When an O atom (bonded to 1 In, 1 Ga and 2 Zn; to 1 In and 3 Zn without the defect; 2.80 Å from the defect) at interstitial H (charge -1; as a hydroxyl; nearest metals Zn at 2.4 Å, Zn at 2.4 Å, Zn at 2.4 Å, Ga at 2.6 Å and In at 2.7 Å) in a-InGaZnO (In:Ga:Zn = 5:1:6) is calculated with r2SCAN (remark: not checked against measurements; a learned potential made the glass; it may ionize in a larger cell; metals trap two of the electrons, and in HSE06 such forms are almost never as stable as charge +1; includes a lasting rearrangement of the glass; without the cell's charged background, about 0.2 eV higher per unit of positive charge; with the core hole its sign may differ), the initial-state contribution to the O 1s binding energy shift from the average over O atoms in the defect-free film is -0.10 eV and the initial-state oxygen 1s core-electron binding energy minus that of the same atom without the defect is 0.52 eV. We ran r2SCAN on an O atom (bonded to 3 In; 2.74 Å from the defect) at an O vacancy with one H 3.4 Å away (charge -1; as H on metal; the missing O was bonded to 3 In and 1 Ga; the metals nearest to the vacant site are In at 1.5 Å, In at 2.0 Å, Ga at 2.2 Å, In at 3.3 Å and Ga at 3.6 Å) in amorphous In-Ga-O with In:Ga = 1:1 (remark: not checked against measurements; a learned potential made the glass; metals trap two of the electrons, and in HSE06 such forms are almost never as stable as charge +1; without the cell's charged background, about 0.2 eV higher per unit of positive charge; with the core hole its sign may differ) and found that its initial-state contribution to the O 1s binding energy shift from the average over O atoms in the defect-free film is -0.16 eV and its initial-state oxygen 1s core-electron binding energy minus that of the same atom without the defect is -0.34 eV. When an O atom (bonded to 2 Ga and 1 Zn; 3.05 Å from the defect) at interstitial H (charge +1; as a hydroxyl; nearest metals Zn at 2.3 Å, Zn at 2.5 Å, Ga at 2.6 Å, Zn at 2.8 Å and Ga at 2.9 Å) in amorphous Ga-Zn-O with Ga:Zn = 1:2 is calculated with r2SCAN (remark: not checked against measurements; a learned potential made the glass; includes a lasting rearrangement of the glass; without the cell's charged background, about 0.2 eV higher per unit of positive charge; with the core hole its sign may differ), the initial-state contribution to the O 1s binding energy shift from the average over O atoms in the defect-free film is 0.06 eV and the initial-state oxygen 1s core-electron binding energy minus that of the same atom without the defect is -0.01 eV. When an O atom (bonded to 4 In; 3.04 Å from the defect) at an O vacancy with one H 2.8 Å away (charge -1; as H on metal; the missing O was bonded to 2 In and 1 Zn; the metals nearest to the vacant site are In at 1.8 Å, Zn at 1.9 Å, In at 2.5 Å, Zn at 2.7 Å and In at 3.6 Å) in amorphous In-Zn-O with In:Zn = 5:1 is calculated with r2SCAN (remark: not checked against measurements; a learned potential made the glass; it may ionize in a larger cell; metals trap two of the electrons, and in HSE06 such forms are almost never as stable as charge +1; without the cell's charged background, about 0.2 eV higher per unit of positive charge; with the core hole its sign may differ), the initial-state contribution to the O 1s binding energy shift from the average over O atoms in the defect-free film is -0.01 eV and the initial-state oxygen 1s core-electron binding energy minus that of the same atom without the defect is -0.04 eV. When an O atom (bonded to 2 In and 2 Zn; to 2 In and 1 Zn without the defect; 3.05 Å from the defect) at an O vacancy holding one H (charge -1; as H on metal; the missing O was bonded to 3 In and 1 Zn; nearest metals In at 1.9 Å, In at 2.1 Å, In at 2.6 Å, Zn at 2.7 Å and In at 2.9 Å) in amorphous In-Zn-O with In:Zn = 2:1 is calculated with r2SCAN (remark: not checked against measurements; a learned potential made the glass; it may ionize in a larger cell; metals trap two of the electrons, and in HSE06 such forms are almost never as stable as charge +1; without the cell's charged background, about 0.2 eV higher per unit of positive charge; with the core hole its sign may differ), the initial-state contribution to the O 1s binding energy shift from the average over O atoms in the defect-free film is 0.41 eV and the initial-state oxygen 1s core-electron binding energy minus that of the same atom without the defect is 0.35 eV. We ran r2SCAN on an O atom (bonded to 1 Ga and 2 Zn; 2.92 Å from the defect) at an O vacancy holding two H (charge 0; as two H on metals; the missing O was bonded to 1 Ga and 2 Zn; nearest metals Ga at 1.8 Å, Zn at 2.0 Å, Zn at 2.1 Å, Zn at 2.8 Å and Zn at 3.7 Å) in amorphous Ga-Zn-O with Ga:Zn = 1:1 (remark: not checked against measurements; a learned potential made the glass; with the core hole its sign may differ) and found that its initial-state contribution to the O 1s binding energy shift from the average over O atoms in the defect-free film is -0.50 eV and its initial-state oxygen 1s core-electron binding energy minus that of the same atom without the defect is 0.25 eV. We ran r2SCAN on an O atom (bonded to 2 In and 2 Ga; 3.26 Å from the defect) at an O vacancy holding one H (charge -1; as H on metal; the missing O was bonded to 4 In; nearest metals In at 2.0 Å, In at 2.2 Å, In at 2.4 Å, In at 2.6 Å and Ga at 3.4 Å) in amorphous In-Ga oxide (In:Ga = 2:1) (remark: not checked against measurements; a learned potential made the glass; it may ionize in a larger cell; metals trap two of the electrons, and in HSE06 such forms are almost never as stable as charge +1; includes a lasting rearrangement of the glass; without the cell's charged background, about 0.2 eV higher per unit of positive charge; with the core hole its sign may differ) and found that its initial-state contribution to the O 1s binding energy shift from the average over O atoms in the defect-free film is 0.46 eV and its initial-state oxygen 1s core-electron binding energy minus that of the same atom without the defect is 0.47 eV. We ran r2SCAN on an O atom (bonded to 2 Ga and 1 Zn; 3.97 Å from the defect) at an O vacancy with one H 2.9 Å away (charge -1; as H on metal; the missing O was bonded to 3 Ga; the metals nearest to the vacant site are Ga at 1.6 Å, Ga at 1.6 Å, Ga at 2.1 Å, Ga at 3.4 Å and Ga at 3.4 Å) in amorphous Ga-Zn-O with Ga:Zn = 5:1 (remark: not checked against measurements; a learned potential made the glass; metals trap two of the electrons; without the cell's charged background, about 0.2 eV higher per unit of positive charge; with the core hole its sign may differ) and found that its initial-state contribution to the O 1s binding energy shift from the average over O atoms in the defect-free film is -0.19 eV and its initial-state oxygen 1s core-electron binding energy minus that of the same atom without the defect is -0.14 eV. When an O atom (bonded to 4 In; 3.85 Å from the defect) at interstitial H (charge +1; as a hydroxyl; nearest metals Zn at 2.5 Å, In at 2.6 Å, In at 2.6 Å, In at 3.3 Å and Zn at 3.4 Å) in a-InGaZnO (In:Ga:Zn = 4:1:1) is calculated with r2SCAN (remark: not checked against measurements; a learned potential made the glass; without the cell's charged background, about 0.2 eV higher per unit of positive charge; with the core hole its sign may differ), the initial-state contribution to the O 1s binding energy shift from the average over O atoms in the defect-free film is -0.14 eV and the initial-state oxygen 1s core-electron binding energy minus that of the same atom without the defect is -0.02 eV. We ran r2SCAN on an O atom (bonded to 1 In and 2 Ga; 3.41 Å from the defect) at an O vacancy (charge 0; the missing O was bonded to 1 In and 2 Ga; nearest metals Ga at 1.5 Å, Ga at 1.7 Å, In at 2.2 Å, Ga at 3.5 Å and Ga at 3.6 Å) in amorphous In-Ga-O with In:Ga = 1:5 (remark: not checked against measurements; a learned potential made the glass; with the core hole its sign may differ) and found that its initial-state contribution to the O 1s binding energy shift from the average over O atoms in the defect-free film is -0.37 eV and its initial-state oxygen 1s core-electron binding energy minus that of the same atom without the defect is -0.09 eV. When an O atom (bonded to 3 Ga; 2.71 Å from the defect) at interstitial H (charge +1; as a hydroxyl; nearest metals Ga at 2.4 Å, Ga at 2.5 Å, In at 2.6 Å, Ga at 2.9 Å and In at 3.3 Å) in amorphous In-Ga-O with In:Ga = 1:2 is calculated with r2SCAN (remark: not checked against measurements; a learned potential made the glass; includes a lasting rearrangement of the glass; without the cell's charged background, about 0.2 eV higher per unit of positive charge; with the core hole its sign may differ), the initial-state contribution to the O 1s binding energy shift from the average over O atoms in the defect-free film is 0.03 eV and the initial-state oxygen 1s core-electron binding energy minus that of the same atom without the defect is -0.04 eV. We ran r2SCAN on an O atom (bonded to 4 Zn; 3.36 Å from the defect) at interstitial H (charge +1; as a hydroxyl; nearest metals Zn at 2.3 Å, Zn at 2.4 Å, Zn at 2.5 Å, Zn at 2.6 Å and Zn at 3.1 Å) in amorphous In-Zn-O with In:Zn = 1:5 (remark: not checked against measurements; a learned potential made the glass; without the cell's charged background, about 0.2 eV higher per unit of positive charge; with the core hole its sign may differ) and found that its initial-state contribution to the O 1s binding energy shift from the average over O atoms in the defect-free film is 0.26 eV and its initial-state oxygen 1s core-electron binding energy minus that of the same atom without the defect is -0.05 eV. When an O atom (bonded to 1 In, 1 Ga and 2 Zn; 3.03 Å from the defect) at an O vacancy with one H 2.2 Å away (charge -1; as H on metal; the missing O was bonded to 1 Ga and 2 Zn; the metals nearest to the vacant site are In at 1.6 Å, In at 1.8 Å, Ga at 2.5 Å, Zn at 2.6 Å and Zn at 3.2 Å) in a-InGaZnO (In:Ga:Zn = 2:1:3) is calculated with r2SCAN (remark: not checked against measurements; a learned potential made the glass; the structure isn't a minimum in HSE06; metals trap two of the electrons, and in HSE06 such forms are almost never as stable as charge +1; includes a lasting rearrangement of the glass; without the cell's charged background, about 0.2 eV higher per unit of positive charge; with the core hole its sign may differ), the initial-state contribution to the O 1s binding energy shift from the average over O atoms in the defect-free film is 0.11 eV and the initial-state oxygen 1s core-electron binding energy minus that of the same atom without the defect is -0.28 eV. When an O atom (bonded to 3 Ga and 1 Zn; to 2 Ga and 1 Zn without the defect; 3.70 Å from the defect) at an O vacancy (charge +2; the missing O was bonded to 2 In, 1 Ga and 1 Zn; nearest metals In at 2.0 Å, Zn at 2.0 Å, In at 2.4 Å, Ga at 2.6 Å and Ga at 3.6 Å) in amorphous In-Ga-Zn oxide (In:Ga:Zn = 2:3:1) is calculated with r2SCAN (remark: not checked against measurements; a learned potential made the glass; without the cell's charged background, about 0.2 eV higher per unit of positive charge; with the core hole its sign may differ), the initial-state contribution to the O 1s binding energy shift from the average over O atoms in the defect-free film is 0.13 eV and the initial-state oxygen 1s core-electron binding energy minus that of the same atom without the defect is 0.03 eV. We ran r2SCAN on an O atom (bonded to 1 Ga and 2 Zn; 2.92 Å from the defect) at interstitial H (charge -1; as H on metal; nearest metals Zn at 1.6 Å, Zn at 1.7 Å, Ga at 3.3 Å, Zn at 3.4 Å and Zn at 3.5 Å) in amorphous Ga-Zn oxide (Ga:Zn = 1:5) (remark: not checked against measurements; a learned potential made the glass; usually not the lowest form at this charge; includes a lasting rearrangement of the glass; without the cell's charged background, about 0.2 eV higher per unit of positive charge; with the core hole its sign may differ) and found that its initial-state contribution to the O 1s binding energy shift from the average over O atoms in the defect-free film is -0.45 eV and its initial-state oxygen 1s core-electron binding energy minus that of the same atom without the defect is -0.20 eV. We ran r2SCAN on an O atom (bonded to 4 Zn; 2.72 Å from the defect) at interstitial H (charge -1; as H on metal; nearest metals Zn at 1.6 Å, In at 1.9 Å, Zn at 2.2 Å, In at 3.2 Å and In at 3.2 Å) in amorphous In-Zn-O with In:Zn = 1:1 (remark: not checked against measurements; a learned potential made the glass; usually not the lowest form at this charge; without the cell's charged background, about 0.2 eV higher per unit of positive charge; with the core hole its sign may differ) and found that its initial-state contribution to the O 1s binding energy shift from the average over O atoms in the defect-free film is 0.20 eV and its initial-state oxygen 1s core-electron binding energy minus that of the same atom without the defect is -0.20 eV.